{"formula": "Ir5Rh4", "sg": "Immm", "case": "(001) surface, 22.8 Å film", "xc": "HSE06", "near-Fermi-level density of states (DOS, window half-width ≈ 0.2 eV) [states/eV per atom]": 0.873}
{"formula": "PtCu2", "sg": "P-3m1", "case": "(10-10)-oriented surface, 6.9 Å film", "xc": "TM", "near-Fermi-level density of states (DOS, window half-width ≈ 0.2 eV) [states/eV per atom]": 0.582}
{"formula": "W2B3", "sg": "Imm2", "case": "(100)-oriented surface, 12.1 Å film", "xc": "r2SCAN+SOC", "near-Fermi-level density of states (DOS, window half-width ≈ 0.2 eV) [states/eV per atom]": 0.244}
{"formula": "LaZr2Sn", "sg": "Cmcm", "case": "(001)-oriented surface, 8.8 Å film", "xc": "PBEsol", "near-Fermi-level density of states (DOS, window half-width ≈ 0.2 eV) [states/eV per atom]": 1.395}
{"formula": "La2NTe", "sg": "P4/nmm", "case": "(100)-oriented surface, 9.4 Å film", "xc": "r2SCAN+D3(BJ)", "near-Fermi-level density of states (DOS, window half-width ≈ 0.2 eV) [states/eV per atom]": 0.670}
{"formula": "Sc5Co", "sg": "C2/m", "case": "(110) surface, 12.4 Å film", "xc": "PBEsol", "near-Fermi-level density of states (DOS, window half-width ≈ 0.2 eV) [states/eV per atom]": 1.435}
{"formula": "NbTi2Te6", "sg": "C2/m", "case": "sheet, 1 layer", "xc": "r2SCAN+D3(BJ)", "near-Fermi-level density of states (DOS, window half-width ≈ 0.2 eV) [states/eV per atom]": 0.560}
{"formula": "Mg4ScSe5", "sg": "I4/mmm", "case": "(100)-oriented surface, 7.7 Å film", "xc": "rev-vdW-DF2", "near-Fermi-level density of states (DOS, window half-width ≈ 0.2 eV) [states/eV per atom]": 0.445}
{"formula": "HfPdAu2", "sg": "Pmmn", "case": "(001)-oriented surface, 10.0 Å film", "xc": "MS0", "near-Fermi-level density of states (DOS, window half-width ≈ 0.2 eV) [states/eV per atom]": 0.556}
{"formula": "Ti2Pt2In", "sg": "P4/mbm", "case": "(100)-oriented surface, 7.4 Å film", "xc": "r2SCAN+SOC", "near-Fermi-level density of states (DOS, window half-width ≈ 0.2 eV) [states/eV per atom]": 0.847}
{"formula": "CuS2", "sg": "R-3m", "case": "(11-20)-oriented surface, 12.7 Å film", "xc": "HISS", "near-Fermi-level density of states (DOS, window half-width ≈ 0.2 eV) [states/eV per atom]": 0.373}
{"formula": "AgAuPdSn", "sg": "F-43m", "case": "(110)-oriented surface, 9.2 Å film", "xc": "HISS", "remark": "doubtful", "near-Fermi-level density of states (DOS, window half-width ≈ 0.2 eV) [states/eV per atom]": 0.228}
{"formula": "Ti6C5", "case": "slab model of the (110) surface, about 9 Å thick", "xc": "r2SCAN", "near-Fermi-level density of states (DOS, window half-width ≈ 0.2 eV) [states/eV per atom]": 0.415}
{"formula": "La3RhNi2Sn3", "sg": "P-62m", "case": "(10-10)-oriented surface, 19.2 Å film", "xc": "BEEF-vdW", "near-Fermi-level density of states (DOS, window half-width ≈ 0.2 eV) [states/eV per atom]": 0.506}
{"formula": "Ni2CuAl", "sg": "Pmmm", "case": "(110)-oriented surface, 4.1 Å film", "xc": "HSE06", "near-Fermi-level density of states (DOS, window half-width ≈ 0.2 eV) [states/eV per atom]": 0.289}
{"formula": "RhPdZnGa", "sg": "P4mm", "xc": "HSE12", "near-Fermi-level density of states (DOS, window half-width ≈ 0.2 eV) [states/eV per atom]": 0.208, "average band velocity magnitude at EF [10⁵ m/s]": 8.777}
{"formula": "CoCu6Al", "sg": "R-3m", "case": "(11-20)-oriented surface, 10.1 Å film", "xc": "HSE06", "near-Fermi-level density of states (DOS, window half-width ≈ 0.2 eV) [states/eV per atom]": 0.285, "maximum site-projected spin moment [μ_B]": 1.987}
{"formula": "Fe3Co2Pt", "sg": "P-3m1", "xc": "r2SCAN", "near-Fermi-level density of states (DOS, window half-width ≈ 0.2 eV) [states/eV per atom]": 0.906, "DOS spin polarization near EF [%]": -69.60, "GH [GPa]": 64.40, "VRH Young's modulus [GPa]": 174.2, "elastic stiffness constant C11 [GPa]": 311.5, "elastic stiffness constant C12 [GPa]": 130.9}
{"formula": "CoPt2Ni2Si4", "case": "slab model of the (11-20) surface, about 8 Å thick, with Mo for the outermost Co", "xc": "N12", "near-Fermi-level density of states (DOS, window half-width ≈ 0.2 eV) [states/eV per atom]": 0.518}
{"formula": "Zr2ZnIn", "sg": "Pmmm", "case": "(110)-oriented surface, 5.0 Å film", "xc": "HSE06", "near-Fermi-level density of states (DOS, window half-width ≈ 0.2 eV) [states/eV per atom]": 0.753}
{"formula": "VCrIrSi", "sg": "F-43m", "xc": "v2-sregTM", "near-Fermi-level density of states (DOS, window half-width ≈ 0.2 eV) [states/eV per atom]": 0.360, "average band velocity magnitude at EF [10⁵ m/s]": 2.290}
{"formula": "LaNiAu2", "sg": "Cmcm", "case": "(110)-oriented surface, 11.5 Å film", "xc": "PBEsol", "near-Fermi-level density of states (DOS, window half-width ≈ 0.2 eV) [states/eV per atom]": 0.573}
{"formula": "La2IrAg", "sg": "R-3m", "case": "(11-20) surface, 6.3 Å film", "xc": "PBEsol", "near-Fermi-level density of states (DOS, window half-width ≈ 0.2 eV) [states/eV per atom]": 0.704}
{"formula": "In3Se", "sg": "R-3m", "case": "(10-10) surface, 5.7 Å film", "xc": "PBEsol", "near-Fermi-level density of states (DOS, window half-width ≈ 0.2 eV) [states/eV per atom]": 0.435}
{"formula": "Au3Sn2", "sg": "Fdd2", "case": "(010)-oriented surface, 10.4 Å film", "xc": "r2SCAN", "near-Fermi-level density of states (DOS, window half-width ≈ 0.2 eV) [states/eV per atom]": 0.352}
{"formula": "ScZr5N6", "sg": "C2/m", "case": "(010)-oriented surface, 4.8 Å film", "xc": "r2SCAN", "near-Fermi-level density of states (DOS, window half-width ≈ 0.2 eV) [states/eV per atom]": 0.596}
{"formula": "Pt5Ni", "sg": "P-62m", "case": "(10-10) surface, 4.1 Å film", "xc": "PBEsol", "near-Fermi-level density of states (DOS, window half-width ≈ 0.2 eV) [states/eV per atom]": 1.878, "DOS spin polarization near EF [%]": -13.14, "maximum site-projected spin moment [μ_B]": 0.757}
{"formula": "Cr5Mn", "case": "slab model of the (100) surface, about 13 Å thick ({100} on the underlying cubic axes)", "xc": "r2SCAN", "remark": "doubtful", "near-Fermi-level density of states (DOS, window half-width ≈ 0.2 eV) [states/eV per atom]": 0.424, "DOS spin polarization near EF [%]": 51.94, "maximum site-projected spin moment [μ_B]": 3.654}
{"formula": "WCr", "sg": "P4/nmm", "xc": "PBEsol", "near-Fermi-level density of states (DOS, window half-width ≈ 0.2 eV) [states/eV per atom]": 0.641, "average band velocity magnitude at EF [10⁵ m/s]": 3.896}
{"formula": "Pd2CuIn", "sg": "P3m1", "case": "(11-20) surface, 8.7 Å film", "xc": "SCAN+rVV10", "near-Fermi-level density of states (DOS, window half-width ≈ 0.2 eV) [states/eV per atom]": 0.419}
{"formula": "Ti3Ga", "sg": "Pmmn", "case": "(100)-oriented surface, 6.9 Å film", "xc": "HSE06", "near-Fermi-level density of states (DOS, window half-width ≈ 0.2 eV) [states/eV per atom]": 0.890}
{"formula": "Fe2Ni3Cu", "sg": "P4/mmm", "case": "(110)-oriented surface, 10.5 Å film", "xc": "r2SCAN", "near-Fermi-level density of states (DOS, window half-width ≈ 0.2 eV) [states/eV per atom]": 0.732, "DOS spin polarization near EF [%]": -60.42, "maximum site-projected spin moment [μ_B]": 3.274}